[r2SCAN] In3AuSn (Cm): density of states within about 0.2 eV of the Fermi level = 0.390 states/eV per atom
[PBE] MoPt2-type WPt₂ (remark: without LO-TO splitting): top optical phonon = 181 cm-1
[LDA] B4NPAs2 (Pmm2) (remark: doubtful: the gap is so narrow that the bands may be crossed or inverted): calculated smallest direct gap = 0.448 eV
[r²SCAN+D3(BJ)] Ta₃VO₁₀ (Pm, #6), using the Ta₃NbO₁₀ cell parameters: hole mass (harmonic mean over directions) = 3.322 m_e
[PBEsol] ordered Ge₀.₂₅Si₀.₇₅O₂ (C2, #5), ε_biax = +2.4% in the (001) plane: mean electron mass = 0.61 m_e
[PBEsol] CoPtAl₂ (P4/mmm, #123): density of states within about 0.2 eV of the Fermi level = 0.360 states/eV per atom, mean Fermi velocity = 5.732 10⁵ m/s, spin polarisation near the Fermi level = 12.11 %, largest spin moment on one atom = 0.749 μB
[r2SCAN] Rb2Cr2O3F2 (Cm): largest spin moment on one atom = 2.730 μB
[PBE] Zr₂TiC₃ (P3̄m1, #164): density of states within about 0.2 eV of the Fermi level = 0.153 states/eV per atom